Computed values

## monoclinic Fr5KH6 [C2/m]
r²SCAN+rVV10 results
E above hull: 13 meV/atom
ρ: 5.18 g/cm³
formation energy with SOC: -0.232 eV atom⁻¹

## tetragonal Tl3InBr4 [I4/mmm]
r²SCAN+rVV10 results
calculated band-gap energy: 1.55 eV

## tetragonal Zr2RuPtSb2 [I-42d]
DFT-r2SCAN results
elastic constant C11: 235 GPa
elastic constant C12: 106 GPa
elastic constant C13: 105 GPa
elastic constant C33: 238 GPa
elastic constant C44: 70.8 GPa
elastic constant C66: 69.6 GPa

## monoclinic Sc4AsP2Se [P2/m]
DFT-r2SCAN results
reflectance (λ = 450 nm): 38 %
reflectance (λ = 550 nm): 36 %
reflectance (λ = 633 nm): 34 %
reflectance (λ = 650 nm): 34 %

## LaPdAuSi2 [I-4m2]
DFT-r2SCAN results
bare plasma frequency ω_pl: 5.31 eV
v_F,rms: 7.57 ×10⁵ m/s
product of electrical resistivity ρ and carrier mean free path λ: 13.5 ×10⁻¹⁶ Ω m²
smallest principal plasma frequency: 4.87 eV
plasma frequency along the direction where it is highest: 6.10 eV
ρλ along the most favorable axis: 10.1 ×10⁻¹⁶ Ω m²

## triclinic SrAg2ZrCl8 [P-1]
DFT-HSE06 results
calculated smallest direct gap: 3.47 eV
calculated E_gap with SO coupling: 3.31 eV

## CuGa2Te4 [P-42m]
r²SCAN+rVV10 results
unscreened free-electron (Drude) plasma energy: 2.85 eV
lowest principal unscreened plasma frequency: 2.23 eV
lowest plasmon excitation energy: 15.87 eV
α_s (opaque sample): 68 %
light transmittance τ_v of a 10 nm layer: 63 %
hyperbolic bandwidth: 0.20 eV

## monoclinic RbLiF3 [P2_1/c]
DFT-r2SCAN results
hole eff. mass (b direction): 5.6 m₀
hole effective mass m_h* at 18° from [100]: 6.7 m₀
hole effective mass m_h* at 18° from the (001) normal: 28 m₀